Relaxed structures from a DFT study of Si on C's site at the Si core of the Frank partial of vacancy type in SiC (P63mc)

They can include metastable forms and reference structures, such as a clean host or a free molecule. Learned potentials proposed many of the starting structures, and made any amorphous part.

The defect in the dipole's cell (C359Si361, charge +2), relaxed in r2SCAN:
720
Lattice="15.9459 -19.0004 0.0069 16.0182 19.0004 0.1043 0 0 12.3107" pbc="T T T"
C 17.714 -11.619 0.037
C 15.94 -9.069 0.034
C 14.212 -6.492 0.035
Si 5.341 2.976 0.027
C 5.358 4.901 0.042
Si 21.26 -10.875 0.06
C 21.255 -8.994 0.061
Si 19.476 -8.428 0.055
Si 24.794 -8.063 0.069
C 19.489 -6.544 0.07
Si 15.997 -5.931 0.058
Si 21.243 -5.864 0.075
C 16.051 -4.062 0.086
C 21.262 -3.999 0.092
Si 12.586 -3.357 0.069
Si 17.814 -3.438 0.099
C 17.892 -1.566 0.135
C 12.739 -1.53 0.14
Si 16.157 -0.939 0.135
Si 21.365 -0.909 0.148
C 8.963 2.832 0.112
C 14.287 3.4 0.136
C 19.481 3.425 0.146
Si 10.733 3.733 0.128
Si 21.234 4.002 0.142
Si 16.029 4.052 0.135
C 10.678 5.586 0.106
Si 7.106 5.75 0.078
C 16.004 5.924 0.114
C 21.264 5.862 0.104
Si 12.456 6.362 0.109
Si 17.766 6.571 0.11
C 7.122 7.647 0.072
C 12.466 8.236 0.093
C 17.768 8.464 0.09
Si 10.659 8.666 0.085
Si 15.992 9.07 0.09
C 10.663 10.543 0.069
Si 11.044 -0.902 0.167
C 11.056 0.892 0.203
C 16.13 0.926 0.163
Si 14.398 1.542 0.162
Si 19.53 1.554 0.212
C 21.26 0.919 0.308
Si 9.256 0.999 0.275
C 8.041 -3.353 1.339
Si 7.996 -5.251 1.432
C 25.164 0.51 1.4
C 16.763 -16.738 1.522
C 13.22 -14.023 1.521
Si 15.016 -13.472 1.539
C 9.723 -11.088 1.519
Si 13.281 -10.817 1.543
C 7.947 -8.384 1.493
Si 11.523 -8.154 1.53
C 11.541 -6.276 1.535
C 6.181 -5.665 1.481
C 2.637 -2.889 1.476
Si 4.464 -2.294 1.462
Si 24.233 -1.101 1.544
C 4.417 -0.327 1.514
Si 0.777 0.333 1.508
Si 2.624 2.909 1.538
C 18.6 -14.179 1.562
Si 20.38 -13.485 1.586
C 15.037 -11.56 1.557
C 20.393 -11.572 1.595
Si 18.599 -10.979 1.581
C 18.601 -9.088 1.59
C 13.272 -8.929 1.552
C 23.923 -8.761 1.61
Si 16.833 -8.451 1.58
Si 22.12 -8.305 1.604
C 16.856 -6.566 1.596
C 22.122 -6.439 1.613
Si 18.621 -5.935 1.61
Si 13.36 -5.843 1.573
Si 23.868 -5.716 1.605
C 18.66 -4.064 1.634
C 13.426 -3.994 1.607
C 23.846 -3.894 1.601
Si 15.21 -3.425 1.628
Si 20.408 -3.404 1.639
Si 9.861 -3.054 1.556
Si 25.503 -2.995 1.59
C 29.133 -3.019 1.612
C 30.926 -0.304 1.605
Si 6.144 0.412 1.58
C 6.291 2.353 1.566
C 27.329 2.593 1.612
Si 29.169 3.045 1.607
Si 8.026 3.308 1.64
Si 23.858 3.815 1.583
C 8.016 5.204 1.625
C 23.918 5.66 1.592
Si 25.738 6.018 1.61
Si 9.772 6.087 1.64
Si 15.123 6.528 1.65
Si 20.406 6.516 1.641
C 9.793 7.965 1.627
Si 7.98 8.367 1.613
C 15.123 8.412 1.632
C 20.414 8.399 1.621
Si 23.988 8.727 1.606
Si 13.33 8.925 1.629
Si 18.654 9.08 1.625
C 13.324 10.82 1.613
C 18.647 10.983 1.611
Si 11.515 11.271 1.611
Si 22.207 11.418 1.603
Si 16.862 11.628 1.61
C 11.503 13.176 1.601
C 16.85 13.555 1.596
Si 13.235 14.031 1.611
Si 18.646 14.178 1.592
Si 14.974 16.739 1.581
C 15.308 -1.56 1.671
C 20.5 -1.544 1.678
C 10.022 -1.22 1.724
Si 13.589 -0.929 1.68
Si 18.744 -0.936 1.681
Si 27.049 0.662 1.679
C 13.576 0.914 1.705
C 18.688 0.928 1.737
Si 11.842 1.489 1.73
Si 16.957 1.561 1.706
C 11.67 3.301 1.674
C 16.887 3.436 1.677
C 22.072 3.374 1.687
Si 13.408 3.979 1.671
Si 18.633 4.058 1.68
C 13.365 5.827 1.651
C 18.633 5.934 1.653
C 8.826 -0.169 1.854
Si 22.132 1.532 1.894
C 7.459 -0.676 2.166
Si 7.224 -2.538 2.822
Si 24.397 1.306 2.884
C 14.02 -16.682 3.037
Si 8.856 -7.86 3.029
C 8.856 -5.965 2.993
Si 5.33 -4.94 3.018
C 5.373 -2.966 2.988
C 1.697 -0.314 3.043
Si 15.845 -16.083 3.058
C 15.897 -14.161 3.078
Si 17.69 -13.536 3.099
Si 12.367 -13.284 3.061
C 17.71 -11.624 3.114
C 12.379 -11.375 3.078
Si 15.935 -10.96 3.102
Si 21.259 -10.875 3.139
Si 10.632 -10.566 3.061
C 15.94 -9.069 3.112
C 21.254 -8.994 3.14
C 10.607 -8.678 3.064
Si 14.185 -8.367 3.098
Si 19.476 -8.428 3.134
Si 24.8 -8.05 3.146
C 14.212 -6.492 3.113
C 19.489 -6.544 3.148
C 24.803 -6.18 3.142
Si 15.997 -5.931 3.136
Si 10.686 -5.594 3.07
Si 26.526 -5.286 3.139
C 10.746 -3.731 3.1
Si 12.586 -3.356 3.147
C 26.494 -3.354 3.131
Si 22.996 -3.317 3.139
Si 28.153 -2.353 3.116
C 23.16 -1.421 3.111
C 28.047 -0.252 3.119
Si 3.492 0.337 3.06
Si 29.938 0.365 3.113
C 3.55 2.264 3.079
Si 5.34 2.977 3.107
C 24.674 3.119 3.109
Si 26.513 3.371 3.146
C 5.357 4.902 3.121
Si 23.061 6.34 3.141
C 23.07 8.213 3.144
C 10.662 10.544 3.15
C 21.308 10.856 3.145
Si 19.544 11.593 3.146
C 14.163 13.461 3.147
C 19.543 13.522 3.132
Si 15.935 14.178 3.136
C 15.908 16.113 3.124
Si 17.725 16.753 3.125
Si 21.243 -5.864 3.154
C 16.051 -4.062 3.164
C 21.261 -4 3.171
Si 17.813 -3.438 3.177
C 17.891 -1.566 3.214
C 12.739 -1.53 3.219
Si 11.043 -0.902 3.246
Si 16.156 -0.939 3.214
Si 21.362 -0.911 3.224
C 16.128 0.926 3.243
Si 14.397 1.542 3.241
C 8.963 2.831 3.19
C 14.287 3.4 3.214
C 19.479 3.425 3.224
Si 10.732 3.733 3.207
Si 21.232 4.002 3.221
Si 16.028 4.053 3.213
C 26.583 5.277 3.155
C 10.678 5.585 3.184
Si 7.106 5.75 3.156
C 16.004 5.925 3.192
C 21.263 5.862 3.183
Si 12.455 6.363 3.187
Si 17.765 6.572 3.188
C 7.121 7.647 3.151
C 12.465 8.237 3.171
C 17.767 8.464 3.168
Si 10.658 8.668 3.165
Si 21.317 8.963 3.156
Si 15.992 9.07 3.168
C 15.981 10.972 3.152
Si 14.181 11.529 3.154
C 11.055 0.891 3.281
Si 19.521 1.553 3.289
C 21.245 0.916 3.38
Si 9.253 0.997 3.352
C 8.04 -3.351 4.417
C 25.248 0.471 4.438
Si 7.996 -5.25 4.509
Si 4.464 -2.294 4.541
C 16.754 -16.742 4.599
C 18.596 -14.182 4.64
C 13.218 -14.028 4.598
Si 15.013 -13.477 4.617
C 15.036 -11.563 4.635
C 9.722 -11.085 4.598
Si 13.28 -10.818 4.621
C 13.272 -8.929 4.63
C 7.947 -8.383 4.57
Si 11.523 -8.153 4.607
C 11.541 -6.275 4.613
C 6.181 -5.664 4.559
Si 9.861 -3.054 4.634
C 2.638 -2.889 4.554
Si 24.233 -1.102 4.62
C 4.415 -0.328 4.594
Si 0.748 0.333 4.572
Si 27.174 0.536 4.603
C 6.289 2.356 4.645
Si 2.618 2.906 4.615
Si 20.377 -13.486 4.663
C 20.392 -11.573 4.672
Si 18.597 -10.981 4.658
C 18.6 -9.089 4.667
C 23.925 -8.755 4.685
Si 16.833 -8.452 4.657
Si 22.121 -8.304 4.681
C 16.856 -6.566 4.674
C 22.124 -6.438 4.69
Si 18.621 -5.935 4.688
Si 13.36 -5.842 4.651
Si 23.872 -5.713 4.682
C 18.66 -4.064 4.712
C 13.426 -3.994 4.685
C 23.851 -3.893 4.677
Si 15.209 -3.425 4.706
Si 20.408 -3.403 4.717
Si 25.502 -2.98 4.673
C 29.111 -2.942 4.66
C 15.307 -1.56 4.749
C 30.874 -0.304 4.657
Si 6.139 0.415 4.668
C 27.344 2.537 4.663
Si 29.163 3.037 4.681
Si 8.026 3.307 4.718
Si 23.855 3.82 4.661
Si 13.408 3.979 4.749
C 8.016 5.204 4.703
C 23.916 5.664 4.672
C 13.364 5.827 4.729
C 18.632 5.935 4.73
Si 25.736 6.023 4.69
Si 9.772 6.088 4.718
Si 15.122 6.53 4.728
Si 20.405 6.517 4.719
C 9.792 7.965 4.705
Si 7.98 8.371 4.69
C 15.121 8.414 4.71
C 20.413 8.4 4.699
Si 23.987 8.729 4.684
Si 13.327 8.928 4.707
Si 18.653 9.081 4.703
C 13.319 10.825 4.691
C 18.646 10.984 4.689
Si 11.512 11.286 4.684
Si 22.207 11.419 4.681
Si 16.862 11.63 4.688
C 11.5 13.201 4.674
C 16.853 13.556 4.675
Si 13.221 14.073 4.669
Si 18.647 14.178 4.67
Si 14.966 16.752 4.657
C 20.501 -1.544 4.757
C 10.02 -1.219 4.802
Si 13.588 -0.929 4.759
Si 18.745 -0.936 4.759
C 13.575 0.914 4.784
C 18.689 0.928 4.818
Si 11.841 1.489 4.808
Si 16.958 1.561 4.786
C 11.67 3.301 4.752
C 16.887 3.436 4.755
C 22.074 3.371 4.762
Si 18.632 4.059 4.757
C 8.822 -0.166 4.933
Si 22.154 1.524 4.941
C 7.454 -0.674 5.251
Si 7.223 -2.539 5.901
Si 24.466 1.285 5.914
C 14.018 -16.686 6.114
Si 15.841 -16.086 6.137
Si 12.365 -13.289 6.137
Si 10.632 -10.563 6.138
C 10.607 -8.676 6.141
Si 8.856 -7.859 6.107
C 8.855 -5.964 6.071
Si 10.686 -5.594 6.148
Si 5.33 -4.94 6.096
C 5.374 -2.967 6.066
C 1.678 -0.315 6.111
C 28.047 -0.269 6.137
Si 3.481 0.336 6.133
C 15.895 -14.163 6.156
Si 17.688 -13.537 6.177
C 17.709 -11.626 6.192
C 12.377 -11.377 6.155
Si 15.934 -10.961 6.179
Si 21.259 -10.875 6.216
C 15.94 -9.07 6.19
C 21.255 -8.994 6.217
Si 14.185 -8.367 6.175
Si 19.476 -8.428 6.211
Si 24.801 -8.047 6.224
C 14.212 -6.492 6.19
C 19.49 -6.545 6.225
C 24.805 -6.178 6.219
Si 15.997 -5.931 6.213
Si 21.244 -5.864 6.231
Si 26.525 -5.277 6.218
C 16.051 -4.062 6.242
C 21.263 -4 6.248
C 10.746 -3.731 6.178
Si 12.585 -3.356 6.224
Si 22.999 -3.318 6.215
C 26.497 -3.346 6.212
Si 28.155 -2.34 6.192
C 23.163 -1.422 6.188
Si 29.936 0.358 6.186
C 3.545 2.264 6.155
Si 5.337 2.978 6.185
C 24.675 3.106 6.176
Si 26.522 3.341 6.202
C 5.355 4.903 6.198
C 26.584 5.262 6.223
Si 7.106 5.751 6.233
Si 23.058 6.345 6.217
C 7.121 7.649 6.227
C 12.464 8.237 6.248
C 23.068 8.217 6.221
C 17.766 8.466 6.246
Si 10.658 8.671 6.241
Si 21.317 8.964 6.233
Si 15.99 9.074 6.245
C 10.663 10.55 6.224
C 21.307 10.857 6.222
C 15.977 10.978 6.229
Si 14.176 11.541 6.224
Si 19.544 11.593 6.224
C 14.153 13.484 6.209
C 19.544 13.521 6.209
Si 15.932 14.183 6.209
C 15.903 16.117 6.198
Si 17.72 16.753 6.199
Si 17.813 -3.438 6.255
C 17.892 -1.566 6.293
C 12.737 -1.53 6.297
Si 11.041 -0.902 6.324
Si 16.157 -0.939 6.292
Si 21.368 -0.91 6.301
C 16.129 0.926 6.322
Si 14.398 1.542 6.319
C 8.963 2.831 6.268
C 14.287 3.4 6.292
C 19.48 3.425 6.3
Si 10.732 3.733 6.284
Si 21.232 4.002 6.295
Si 16.029 4.053 6.291
C 10.678 5.585 6.262
C 16.004 5.925 6.27
C 21.262 5.863 6.258
Si 12.455 6.363 6.264
Si 17.765 6.573 6.266
C 11.053 0.891 6.36
C 21.274 0.921 6.447
Si 9.252 0.997 6.431
Si 19.537 1.555 6.362
C 8.039 -3.351 7.496
C 25.248 0.471 7.497
C 7.947 -8.382 7.648
C 6.181 -5.664 7.637
Si 7.996 -5.25 7.588
C 2.638 -2.89 7.628
Si 4.463 -2.294 7.616
Si 0.749 0.333 7.647
Si 27.176 0.538 7.622
C 16.753 -16.743 7.676
C 18.596 -14.182 7.717
C 13.217 -14.028 7.675
Si 15.013 -13.477 7.695
Si 20.377 -13.485 7.741
C 15.036 -11.563 7.712
C 20.392 -11.573 7.75
C 9.722 -11.084 7.672
Si 18.597 -10.981 7.736
Si 13.28 -10.818 7.698
C 18.6 -9.089 7.744
C 13.272 -8.929 7.707
Si 16.833 -8.452 7.734
Si 11.523 -8.153 7.685
C 11.541 -6.275 7.691
Si 13.36 -5.842 7.729
Si 9.86 -3.054 7.713
C 29.111 -2.942 7.736
Si 24.234 -1.104 7.695
C 4.417 -0.328 7.662
C 30.873 -0.304 7.732
Si 6.144 0.409 7.714
C 6.29 2.354 7.72
C 27.344 2.538 7.729
Si 2.618 2.906 7.693
Si 23.854 3.825 7.727
C 23.916 5.667 7.742
C 11.5 13.201 7.749
C 16.853 13.556 7.748
Si 13.222 14.073 7.744
Si 18.647 14.178 7.745
Si 14.966 16.752 7.735
C 23.925 -8.755 7.762
Si 22.121 -8.304 7.759
C 16.856 -6.566 7.751
C 22.125 -6.439 7.767
Si 18.621 -5.934 7.765
Si 23.872 -5.715 7.759
C 18.661 -4.063 7.788
C 13.426 -3.994 7.763
C 23.852 -3.896 7.754
Si 15.209 -3.425 7.784
Si 20.41 -3.402 7.793
Si 25.502 -2.982 7.754
C 15.307 -1.561 7.827
C 20.505 -1.541 7.833
Si 13.588 -0.929 7.836
Si 18.748 -0.936 7.836
Si 29.164 3.037 7.756
Si 8.026 3.308 7.794
C 11.67 3.301 7.83
C 16.889 3.436 7.833
C 22.072 3.378 7.837
Si 13.409 3.98 7.827
Si 18.635 4.058 7.835
C 8.016 5.204 7.78
C 13.364 5.828 7.806
C 18.633 5.934 7.808
Si 25.736 6.025 7.758
Si 9.772 6.088 7.795
Si 15.122 6.53 7.805
Si 20.406 6.516 7.796
C 9.792 7.966 7.781
Si 7.98 8.371 7.766
C 15.121 8.414 7.787
C 20.413 8.4 7.776
Si 23.987 8.73 7.76
Si 13.327 8.928 7.783
Si 18.653 9.081 7.781
C 13.319 10.824 7.763
C 18.647 10.983 7.765
Si 11.512 11.285 7.76
Si 22.207 11.419 7.759
Si 16.862 11.63 7.764
C 10.018 -1.219 7.882
C 13.576 0.914 7.861
C 18.703 0.929 7.893
Si 11.842 1.489 7.886
Si 16.966 1.56 7.862
C 8.819 -0.167 8.017
Si 22.153 1.532 8.02
C 7.449 -0.674 8.338
Si 24.423 1.311 8.939
Si 7.222 -2.538 8.981
C 8.855 -5.965 9.149
C 5.372 -2.967 9.143
C 14.02 -16.682 9.191
Si 15.845 -16.083 9.215
C 15.897 -14.161 9.234
Si 12.367 -13.283 9.214
C 12.379 -11.374 9.233
Si 10.632 -10.565 9.215
C 10.607 -8.678 9.219
Si 8.856 -7.86 9.185
Si 10.686 -5.594 9.225
Si 5.329 -4.94 9.173
C 1.7 -0.315 9.177
C 28.043 -0.247 9.153
Si 3.494 0.337 9.203
C 3.55 2.264 9.231
C 24.674 3.121 9.238
Si 17.69 -13.536 9.255
C 17.71 -11.624 9.27
Si 15.935 -10.96 9.256
Si 21.259 -10.875 9.293
C 15.94 -9.069 9.267
C 21.255 -8.994 9.293
Si 14.185 -8.367 9.252
Si 19.476 -8.428 9.287
Si 24.8 -8.05 9.302
C 14.212 -6.492 9.268
C 19.489 -6.545 9.302
C 24.803 -6.18 9.298
Si 15.997 -5.931 9.291
Si 21.243 -5.865 9.308
Si 26.526 -5.286 9.297
C 16.051 -4.062 9.319
C 21.261 -4.001 9.324
C 10.746 -3.731 9.256
Si 12.585 -3.356 9.302
Si 17.814 -3.438 9.332
C 26.494 -3.354 9.293
Si 22.998 -3.322 9.29
Si 28.153 -2.355 9.27
C 23.162 -1.433 9.262
Si 29.937 0.366 9.259
C 8.963 2.833 9.345
Si 5.341 2.977 9.26
Si 26.514 3.376 9.257
C 5.357 4.902 9.275
C 26.582 5.281 9.291
C 10.678 5.586 9.339
Si 7.106 5.75 9.31
C 16.004 5.925 9.347
C 21.264 5.862 9.338
Si 23.062 6.342 9.294
Si 12.455 6.363 9.341
Si 17.766 6.571 9.343
C 7.121 7.647 9.304
C 12.465 8.237 9.325
C 23.07 8.214 9.299
C 17.768 8.464 9.323
Si 10.658 8.668 9.317
Si 21.317 8.963 9.311
Si 15.992 9.07 9.323
C 10.662 10.544 9.299
C 21.307 10.856 9.3
C 15.981 10.972 9.305
Si 14.182 11.529 9.295
Si 19.544 11.592 9.301
C 14.163 13.46 9.272
C 19.543 13.521 9.287
Si 15.935 14.178 9.283
C 15.908 16.112 9.271
Si 17.726 16.753 9.274
C 17.893 -1.565 9.369
C 12.737 -1.53 9.374
Si 11.042 -0.902 9.401
Si 16.158 -0.939 9.368
Si 21.372 -0.911 9.379
C 11.055 0.891 9.437
C 16.132 0.925 9.397
Si 14.4 1.542 9.395
Si 19.545 1.554 9.444
C 14.288 3.4 9.369
C 19.484 3.425 9.379
Si 10.733 3.734 9.361
Si 21.236 4.001 9.374
Si 16.03 4.053 9.368
C 21.287 0.922 9.534
Si 9.254 0.999 9.51
C 25.142 0.515 10.523
Si 27.031 0.66 10.533
C 8.04 -3.353 10.573
C 7.947 -8.384 10.726
C 6.18 -5.665 10.714
Si 7.996 -5.251 10.665
C 2.637 -2.889 10.707
Si 4.463 -2.294 10.694
C 4.418 -0.327 10.741
Si 0.78 0.333 10.708
C 16.764 -16.738 10.752
C 18.6 -14.179 10.795
C 13.219 -14.024 10.753
Si 15.016 -13.472 10.772
Si 20.38 -13.485 10.817
C 15.037 -11.56 10.79
C 20.393 -11.572 10.827
C 9.723 -11.087 10.751
Si 18.599 -10.979 10.813
Si 13.281 -10.816 10.776
C 18.601 -9.088 10.821
C 13.272 -8.928 10.785
C 23.924 -8.761 10.838
Si 16.833 -8.451 10.812
Si 22.121 -8.305 10.836
Si 11.523 -8.154 10.763
C 16.856 -6.566 10.829
C 22.123 -6.439 10.845
C 11.541 -6.276 10.768
Si 18.621 -5.934 10.843
Si 13.36 -5.843 10.806
Si 23.87 -5.716 10.837
C 13.426 -3.994 10.84
C 23.848 -3.894 10.832
Si 9.86 -3.055 10.79
Si 25.506 -2.992 10.839
C 29.133 -3.019 10.788
Si 24.227 -1.103 10.767
C 30.933 -0.304 10.782
Si 6.148 0.407 10.79
C 6.292 2.353 10.797
C 27.327 2.591 10.778
Si 2.625 2.908 10.768
Si 29.166 3.043 10.829
Si 23.86 3.816 10.808
C 23.919 5.661 10.822
Si 25.738 6.02 10.839
Si 7.98 8.367 10.843
Si 23.988 8.727 10.839
C 13.325 10.82 10.842
C 18.647 10.983 10.843
Si 11.515 11.271 10.834
Si 22.207 11.418 10.836
Si 16.862 11.628 10.842
C 11.504 13.176 10.822
C 16.85 13.554 10.827
Si 13.236 14.031 10.803
Si 18.646 14.178 10.824
Si 14.976 16.739 10.811
C 18.661 -4.063 10.866
Si 15.21 -3.425 10.861
Si 20.409 -3.402 10.87
C 15.308 -1.561 10.903
C 20.504 -1.541 10.91
Si 13.589 -0.929 10.913
Si 18.747 -0.936 10.913
C 13.577 0.914 10.937
Si 16.964 1.56 10.938
Si 8.026 3.308 10.872
C 11.67 3.301 10.907
C 16.889 3.436 10.91
C 22.076 3.372 10.92
Si 13.409 3.98 10.904
Si 18.635 4.058 10.913
C 8.016 5.204 10.858
C 13.365 5.827 10.883
C 18.633 5.934 10.885
Si 9.772 6.087 10.873
Si 15.123 6.528 10.882
Si 20.406 6.516 10.874
C 9.793 7.965 10.859
C 15.123 8.412 10.865
C 20.414 8.399 10.854
Si 13.33 8.925 10.861
Si 18.654 9.08 10.858
C 10.019 -1.22 10.958
C 18.699 0.928 10.968
Si 11.843 1.49 10.962
C 8.822 -0.17 11.092
Si 22.151 1.53 11.131
C 7.455 -0.676 11.41
Si 7.223 -2.538 12.058
Si 24.432 1.301 12.075
C 8.856 -5.966 12.226
C 5.372 -2.966 12.221
C 14.054 -16.641 12.269
Si 15.865 -16.058 12.292
C 15.909 -14.145 12.312
Si 17.697 -13.528 12.332
Si 12.368 -13.285 12.293
C 12.379 -11.375 12.31
Si 15.936 -10.959 12.334
Si 10.632 -10.566 12.294
C 10.607 -8.678 12.296
Si 14.185 -8.366 12.33
Si 8.856 -7.86 12.262
Si 10.686 -5.595 12.303
Si 5.329 -4.94 12.251
C 10.747 -3.732 12.333
C 23.161 -1.416 12.343
Si 27.972 -0.353 12.276
C 1.691 -0.313 12.266
Si 3.492 0.338 12.286
Si 30.116 0.418 12.342
C 3.551 2.265 12.31
C 24.678 3.115 12.33
C 24.791 -6.202 12.376
Si 26.509 -5.346 12.374
C 26.465 -3.467 12.369
Si 22.997 -3.315 12.37
Si 28.156 -2.62 12.355
Si 26.514 3.355 12.355
C 26.586 5.268 12.378
Si 23.062 6.339 12.373
C 23.07 8.213 12.377
Si 21.318 8.962 12.389
C 21.308 10.856 12.378
C 15.98 10.973 12.384
Si 14.18 11.529 12.38
Si 19.544 11.592 12.379
C 14.157 13.466 12.365
C 19.542 13.521 12.365
Si 15.933 14.176 12.365
C 15.909 16.111 12.353
Si 17.725 16.754 12.355
